According to r2SCAN, CeAuSn [P63mc] has a density of states within about 0.2 eV of the Fermi energy of 0.667 states/eV per atom, a near-EF spin polarization of 88.22 % and a largest local spin magnetic moment μ_spin of 0.956 μ_B.
According to r2SCAN, Bi3Au [P4/mmm, no. 123] (remark: doubtful) has a density of states within about 0.2 eV of the Fermi energy of 0.386 states/eV per atom, an average vF of 11.79 10⁵ m/s and a structural energy difference relative to the Fm-3m form of -110.9 meV atom⁻¹.